r2SCAN+rVV10 predicts that Fd-3m La2Zr2O7(110) on Fd-3m Bi2Sn2O7(110) has a work of separation of 2.59 J m⁻², a minimum interfacial distance of 2.04 angstrom and an interface dipole (ID) of -1.22 eV.
r2SCAN with HSE06 band edges gives Ag3Sn/4H-SiC (0001) (remark: this method failed its lab check) an n-type barrier height of 1.35 eV and a p-type barrier height of 1.79 eV.
r2SCAN+rVV10 predicts that Fm-3m LiBr(100) on Fd-3m C(100) has a minimum interfacial distance of 2.16 angstrom.
r2SCAN+rVV10 predicts that Cmce Ba2PdF6(100) on Fm-3m GeTe(100) has a work of separation of 0.58 J m⁻², a minimum interfacial distance of 2.11 angstrom and an interface dipole (ID) of -0.04 eV.
r2SCAN with HSE06 band edges gives a CdNb/HfO2 stack (remark: a learned potential made the glass; doubtful) a p-type barrier height of 4.127 eV.
r²SCAN predicts that CuAl/AlGaSb2 (110) has an interfacial energy per unit area (γ_int) of 1.12 J m⁻².
r2SCAN with HSE06 band edges gives HfW2/GaN (000-1) (remark: this method failed its lab check) an n-type barrier height of 0.83 eV and a p-type barrier height of 2.32 eV.
r2SCAN+rVV10 predicts that Bi4Si3O12 (100) on top of 4H SiC (11-20) has a work of separation of 1.40 J m⁻², a minimum interfacial distance of 1.65 angstrom and an interface dipole (ID) of -0.94 eV.
r2SCAN with HSE06 band edges gives a BiMg/HfO2 stack (remark: a learned potential made the glass; doubtful) a p-type barrier height of 4.465 eV.
r²SCAN predicts that amorphous Tm2O3 on monolayer WS2 (remark: a learned potential made the glass; this method failed its lab check) has a gate insulator density ρ_ins of 8.942 g cm⁻³ and an ε_inf (insulator) of 3.737.
r2SCAN+rVV10 gives orthorhombic BaTiO3 (010) on top of cubic La2O3 (110) a work of separation of 1.92 J m⁻², a minimum interfacial distance of 1.89 angstrom and an interface dipole (ID) of 1.68 eV.
r2SCAN+rVV10 predicts that Sn (110) on top of Mo2B (211) has a work of separation of 2.76 J m⁻², a minimum interfacial distance of 2.32 angstrom and a ΔΦ (Sn relative to Mo2B) of -0.20 eV.
r2SCAN+rVV10 gives LaMg3 (110) on top of hexagonal CdS (11-20) (remark: this method failed a lab check: work of separation) a work of separation of 1.61 J m⁻².
r2SCAN+rVV10 with HSE06 band edges gives monolayer MoSe2 on Ta2Se (remark: this method failed a lab check: a barrier's change between two contacts, against spectra) an n-type barrier height of 0.275 eV and a p-type barrier height of 1.53 eV.
r2SCAN with HSE06 band edges predicts that Mo2N/diamond (110) (remark: this method failed its lab check) has an n-type barrier height of 4.24 eV and a p-type barrier height of 1.06 eV.
r2SCAN with HSE06 band edges gives Ru2B3 on In2AsP(001) (remark: this method failed its lab check) an n-type barrier height of 0.11 eV and a p-type barrier height of 0.65 eV.